Computed values

RuFe3 (space group P-6m2, hexagonal)
functional: r2SCAN
density: 8.82 g cm⁻³
decomposition energy (negative if stable): 190 meV/atom
E_coh: 4.88 eV per atom
density of states at the Fermi level: 0.94 per eV per atom

SnHgCs2Se4 (space group I-42m, tetragonal)
functional: r2SCAN
density: 5.45 g cm⁻³
decomposition energy (negative if stable): 15 meV/atom
E_coh: 2.79 eV per atom

Cs2Se (space group Pnma)
functional: r2SCAN
density: 4.26 g cm⁻³
decomposition energy (negative if stable): -170 meV/atom
E_coh: 2.58 eV per atom
measured: Cs2Se (phase not stated): density 4.39 g/cm³ (pycnometric), cohesive energy 2.85 eV per atom (heats of formation)

cubic Laves phase Ir2Y
functional: PBEsol
density: 14.95 g cm⁻³
decomposition energy (negative if stable): -164 meV/atom
density of states at the Fermi level: 0.55 per eV per atom